Calculated properties

| Compound | Symmetry | Method | vL (polycrystal) [km s⁻¹] | Isotropic aggregate VS [km s⁻¹] | Debye temperature from elastic constants [K] |
|---|---|---|---|---|---|
| C2 Ta2 Ti1 V1 | No. 6 | DFT-PBEsol | 6.115 | 3.439 | 489.9 |
| Nb1 Ta2 V3 | No. 166 | DFT-HSE06 | 5.131 | 2.164 | 291.3 |